Computed values

According to r2SCAN+rVV10, RbGdHgSe3 [Cmcm] has a mean atomic spin moment of gadolinium including its induced spin density of 7 μB. According to r2SCAN+rVV10 shifted to the HSE06 gap, ScHCl2 [P6_3/mmc] has a long-wavelength limit of the optical refractive index n∞ of 2.10, an ε_inf of 4.43, a refractive index at 589 nm of 2.18, a long-wavelength refractive-index anisotropy of 0.160, a birefringence value (Δn) at λ = 589 nm of 0.196 and an Abbe value of 21.